Simulation summary

Task: estimate the LDA result for the (010) face of ordered Hf₀.₅Ti₀.₅Si in P2₁/m (3.7 Å thick).
Answer: D(E) averaged from about 0.2 eV below to about 0.2 eV above EF 0.745 states/eV per atom

Q: What does PBE0+D3(BJ) give for EuSe₄Y₂ in I4̄2d?
A: The calculated largest energy gap near the Fermi level is 2.458 eV, the calculated electronic gap between occupied and empty levels is 2.458 eV and the largest atomic spin magnetic moment is 6.887 μ_B.

Task: estimate the LDA result for the (100) face of Al₃As₆GaIn₂ in C2/m (13.6 Å thick).
Answer: calculated energy band gap 0.00 eV

Task: estimate the PBE+D3 result for the (112̄0) face of ordered Ga₀.₅Al₀.₅N in P3m1 (9.4 Å thick) (remark: doubtful: it includes the strain energy of another functional's geometry).
Answer: surface energy 2.26 J m⁻²